Simulation summary

compound & symmetry & case & theory & result \\
\hline
InGa3Se4 & P3m1 & Sn substituting for Ga (site 3 of 3), 8.33% Sn & PBE+D3(BJ) & lattice constant a 3.862 Å; lattice constant c 16.13 Å; mean distance from the doped site to its 4 nearest neighbours 2.682 Å; change in volume per atom 1.308 % \\
Nb2TaN3 & Cm & - & PBEsol & lattice constant a 7.649 Å; lattice constant b 2.930 Å; lattice constant c 5.826 Å; density 10.64 g/cm³; mean distance to the nearest neighbour 2.209 Å; β of the conventional cell 102.2 ° \\
SnInAu & Amm2 & - & r2SCAN & lattice constant a 4.717 Å; lattice constant b 9.284 Å; lattice constant c 13.39 Å; density 9.749 g/cm³; mean distance to the nearest neighbour 2.852 Å; mean distance from Sn to its 4 nearest neighbours 2.884 Å \\
kalsilite AlKSiO4 & P31c & indium substitutional on silicon (InSi), 1-in-6 replacement & r2SCAN & lattice constant a 5.244 Å; lattice constant c 8.851 Å; mean distance from the doped site to its 4 nearest neighbours 2.007 Å; change in volume per atom 4.540 % \\